cuprokalininite (copper thiochromite), relaxed from Fd-3m by SCAN (remark: doubtful: differences from other cells or methods may come from unequal k-meshes, smearings or other settings) => degree of spin polarisation around EF 62.84 %
rhombohedral GaIn₆As₇ (R3), using the In₆GaP₇ cell parameters by HISS => computed minimum direct band gap 1.602 eV
rhombohedral H₄SnNCl₃ (R3) by PBEsol+D3(BJ) (remark: doubtful: it relaxed to a cell whose proportions differ from the given one's by over 8%) => me* 0.43 m_0
tetragonal Ni₂Fe₃Mn₂ (I4mm), (110)-plane biaxial strain: -3% by MEAM (force field) => mean atomic volume 11.5 Å³/atom
cubic NbTi₃N (Pm-3m) by revTPSS => mean atomic volume 14.3 Å³/atom
SrCuGe (P63/mmc) by DFT-r2SCAN => mean atomic volume 23.4 Å³/atom
CuMn2InTe4 (I-42m) by r2SCAN+rVV10 (remark: doubtful: it includes the strain energy of another functional's geometry) => heat of formation -0.44 eV atom⁻¹
tetragonal Zn₅ZrSc₄ (P4/mmm) by DFT-HSE06 (remark: without LO-TO splitting) => ω_max(Γ) 219 cm⁻¹
Ti2HfVN4 (R3m), -1.5% biaxial strain in the (0001) plane by mBEEF => electronic density of states near the Fermi level (within about 0.2 eV) 0.485 states/eV per atom, ΔE vs. the undeformed cell 7.561 meV/atom, avg. in-plane stress (+ = tension) -7.763 GPa
tetragonal Sr₂OTe (P4/nmm) by MGGAC => computed band gap 2.76 eV
tetragonal BaMn₂As₂ (barium manganese arsenide) (I4/mmm), (100)-plane biaxial strain: +1% by DFT-PBEsol => mean atomic volume 21.2 Å³/atom
monoclinic SnIn₂ZnN₄ (Pm) by DFT-PBEsol => Hill shear modulus 57.39 GPa, Hill-averaged Young's modulus 151.1 GPa, Poisson's ratio from the Hill-averaged bulk and shear moduli 0.316, speed of sound (longitudinal, polycrystalline) 5.634 km s⁻¹, polycrystalline transverse sound velocity 2.920 km s⁻¹, elastic Debye temperature θD 399.2 K